crystal  symmetry  case  theory  N(E) within ~0.2 eV of E_F [states/eV per atom]
SrPd2InSi  P4/nmm  (100) surface, 8.7 Å film  HSE06 hybrid DFT  0.546